Computed values

According to r2SCAN with half a core hole, an O atom (neighbours Ga at 1.84 Å (which has 4 O), In at 2.11 Å (5 O), In at 2.12 Å (4 O); 2.98 Å from the defect) at an O vacancy (charge +2; the missing O was bonded to 2 In and 2 Zn; nearest metals Zn at 2.3 Å, In at 2.5 Å, Zn at 3.1 Å, Ga at 3.3 Å and In at 3.3 Å) in low-density amorphous InGaZnO4 (5.24 g/cm³) (1 eV broadening, energy scale calibrated to ZnO's measured peak) (remark: such values missed their lab check; a learned potential made the glass) has an O K-edge absorption threshold (taken at a cross-section of 0.25 Mb) of 531.72 eV, an O K-edge XAS intensity-weighted average energy (IWAE, 528–548 eV) of 538.38 eV, an O K-edge XAS peak position (1st of 3 peaks) of 533.3 eV, an O K-edge absorption peak energy (2nd of 3 peaks) of 536.0 eV and an energy position of peak 3 of 3 in the O K-edge absorption spectrum of 544.0 eV.